First-principles data

HSE06 predicts that V_In near the In₀.₅Ga₀.₅As/InP(001) interface, with the In₀.₅Ga₀.₅As pseudomorphic (5.1 Å into the In₀.₅Ga₀.₅As from interface 1, site bonded to 4 As) (remark: one site in one model; the defect moves or rebonds away from this site; this method missed its lab check) has a 69Ga isotropic hyperfine interaction at the main spin-bearing atom, charge state 0 of 873.0 MHz.

HSE06 gives Si on N's site with added H near the interface of Si3N4 on the polar faces of GaN (3.9 Å into the GaN from interface 1, the Ga face, (0001), of GaN against Si3N4) (remark: one site in one model; its depth differs with its charge; this method missed its lab check) a 69Ga isotropic hyperfine interaction at the main spin-bearing atom, charge state +3 of -321.1 MHz.